Computed values

PBEsol predicts that orthorhombic MnCdSSe in Pmm2, #25 (at the lattice parameters of CdZnSSe) has a DOS within ~0.2 eV of EF of 0.165 states/eV per atom, a spin polarisation of the electronic states near the Fermi level of 23.01 % and a maximum local spin moment of 4.221 μ_B.
r2SCAN+D3(BJ) predicts that tetragonal ZrBi2Cu2O4Se2 in I4/mmm, #139 has an average electron effective mass of 0.22 m_e.
AM05 predicts that hexagonal PdLaAs in P-6m2, #187 has a wavenumber of the lowest-lying optical phonon at the Brillouin zone centre (negative if imaginary) of 30.52 1/cm.
PBEsol gives Ca3In2O5Se in P4/mmm (remark: doubtful) a ⟨ε∞⟩ of 5.216 and a direction-averaged n(0) of 2.284.
rVV10 predicts that trigonal BiScH2ClI3 in P3m1, #156 (at the lattice parameters of YScH2ClI3) has a computed lowest direct band-gap energy E_dir of 1.199 eV.
PBEsol gives tetragonal Ni7VGe2 in I4/mmm, #139 (under an applied pressure of 6 GPa) a DOS within ~0.2 eV of EF of 0.431 states/eV per atom.
DD-r2SCANH gives trigonal TaHfScO6 in P-31c, #163 a computed lowest direct band-gap energy E_dir of 6.016 eV.
rev-vdW-DF2 predicts that orthorhombic AlScTe3 in Cmc21, #36 has a volume of 31.2 A^3/atom.